DFT results

compound & functional & remark & 0 K thermochemical limit for the reaction [eV] \\
\hline
reaction SiHF$_2$I(g) + e⁻ → SiF$_2$I⁺(g) + H(g) + 2e⁻ & CCSD(T)//ωB97X-D3(BJ) & not checked against measurements & 12.06 \\
gas-phase dissociative ionization e⁻ + Sb(OEt) → Sb + OEt⁺ (rearranged) + 2 e⁻ & PBE0-D3(BJ)//ωB97X-D3(BJ) & not checked against measurements & 8.78 \\
gas-phase ion-pair formation e⁻ + As(SiMe3)Cl2 → As(SiMe3)Cl⁺ (rearranged) + Cl⁻ + e⁻ & CCSD(T)//ωB97X-D3(BJ) & not checked against measurements & 7.49 \\
the gas-phase dissociative electron attachment e⁻ + SiH2(iPr) → SiH(iPr)⁻ + H & B2GP-PLYP-D3(BJ)//ωB97X-D3(BJ) & not checked against measurements & 2.07 \\